Simulation summary

wurtzite AlN, Sr_Al center, charge +2, spin 3/2, about Cs symmetry, nucleus: Al with 4 N at 1.84 to 1.91 Å, 1.91 Å from the atom with the most spin, mean of 4 alike / PBEsol on HSE06 geometries (remark: the ground state is unsure; the isotropic part lacks core polarization) / isotropic ²⁷Al hyperfine coupling a: -6.09 MHz / axial ²⁷Al hyperfine coupling b (A∥ = a + 2b): 0.20 MHz
theta-Al2O3, N_O-Si_Al associate, charge +1, spin 1/2, on the Al site with 4 O at a mean 1.77 Å and the O site with 3 Al at a mean 1.79 Å, about C1 symmetry, nucleus: Al with 3 O at 1.74 to 1.78 Å and 1 N at 1.86 Å, 1.86 Å from the atom with the most spin / r2SCAN on HSE06 geometries (remark: the isotropic part lacks core polarization) / isotropic ²⁷Al hyperfine coupling a: -31.1 MHz / axial ²⁷Al hyperfine coupling b (A∥ = a + 2b): -0.42 MHz